Simulation summary

With r²SCAN, we obtain for LiBe2(BO3)F2 (C2) a magnetic moment of 0.00 μB/atom.
With r2SCAN+rVV10, we obtain for In2CrAsTe3 (R3m) a volume of 29.8 Å³/atom.
With GGA-PBE, we obtain for GdCu3S3 (R-3) a theoretical band gap of 0.92 eV. Measurements on GdCu3S3 (monoclinic) find a band gap of 1.62 eV (conductivity).
Calculations on Ca4IrO6 (R-3c) with r²SCAN yield a density of 5.32 g/cm³, an energy above competing phases of 30 meV/atom, a cohesive energy of 5.55 eV/atom and a states at Fermi level of 0.07 per eV per atom.
With r²SCAN, we obtain for HfCo6BP3 (P-6m2) a shear modulus of 124.7 GPa and a Young's modulus of 320 GPa.
Calculations on tetragonal RbCrF3 perovskite with r²SCAN yield a volume of 15.3 Å³/atom.
With GGA-PBE, we obtain for NaLi2 (P6/mmm) a density of 0.79 g/cm³, a cohesive energy of 1.37 eV/atom and a states at Fermi level of 0.44 per eV per atom.
With r²SCAN, we obtain for Cu2MgO4 (Fd-3m) a magnetic moment of 0.57 μB/atom.
Calculations on Na5InO4 (Pmmn) with r²SCAN yield a formation energy of -1.56 eV/atom.
With r²SCAN, we obtain for SrCa2(O2)3 (P-62m) a magnetic moment of 0.00 μB/atom.
Calculations on Sr2CaMgSi2 (P4/nmm) with LAK yield a volume of 28.3 Å³/atom.
Calculations on YMn3Co3P4 (P-6m2) with GGA-PBE yield a magnetic moment of 0.00 μB/atom.
Calculations on Ta2WCo2B4 (C2/m) with GGA-PBE yield a formation energy of -0.57 eV/atom.
With r2SCAN+rVV10, we obtain for BiAuOBr2 (Cmme) a density of 8.22 g/cm³ and a cohesive energy of 3.24 eV/atom.
Calculations on Cu2B2S3 (R-3c) with GGA-PBE yield a volume of 13.0 Å³/atom.
With an optimally tuned hybrid (PBE-based, with a spin-orbit correction), we obtain for NaBaAs (P-62m) a theoretical excess of the least direct gap over the band gap, by the optimally tuned hybrid of 0.00 eV.